DFT results

| compound | space group | theory | result |
|---|---|---|---|
| Ba2Bi2O2Se3 | C2/m | HSE06 hybrid DFT | density 6.583 g/cm³; mean distance to the nearest neighbour 2.477 Å; lattice constant a 14.06 Å; lattice constant b 4.191 Å; lattice constant c 9.961 Å; β of the conventional cell 124.3 ° |
| CeOsSi3 | I4mm | GGA-PBEsol | lowest optical phonon at the zone centre (negative if imaginary) 109.0 cm⁻¹ |
| PtCuS2 | Pmna | r2SCAN meta-GGA | formation energy -0.41 eV per atom |
| Ba2NiCu | Amm2 | GGA-PBEsol | density of states within about 0.2 eV of the Fermi level 0.838 states/eV per atom; mean Fermi velocity 3.162 10⁵ m/s; shear modulus (Hill average) 10.20 GPa; Young's modulus (Hill average) 25.63 GPa; Drude plasma energy (mean over directions) 3.285 eV; resistivity times mean free path, ρλ (mean over directions) 18.68 10⁻¹⁶ Ω m² |